Q: What does r²SCAN give for Ti$_{2}$ZnGa [Fm-3m]?
A: The average atomic basin volume of titanium from Bader analysis is 12.1 Å3, the average atomic basin volume of zinc from Bader analysis is 17.3 Å3 and the average atomic basin volume of gallium from Bader analysis is 20.1 Å3.

Task: estimate the r²SCAN result for V$_{2}$Rh$_{5}$Si [Pbam].
Answer: average atomic basin volume of vanadium from Bader analysis 9.1 Å3, average atomic basin volume of rhodium from Bader analysis 15.7 Å3 and average atomic basin volume of silicon from Bader analysis 10.0 Å3

Task: estimate the r²SCAN result for Ni12Pt2Si7 [P-6].
Answer: average atomic basin volume of nickel from Bader analysis 10.8 Å3, average atomic basin volume of platinum from Bader analysis 17.1 Å3 and average atomic basin volume of silicon from Bader analysis 10.3 Å3

Q: What does r²SCAN give for HfIn$_{2}$ [Pnma]?
A: The average atomic basin volume of hafnium from Bader analysis is 18.3 Å3 and the average atomic basin volume of indium from Bader analysis is 23.7 Å3.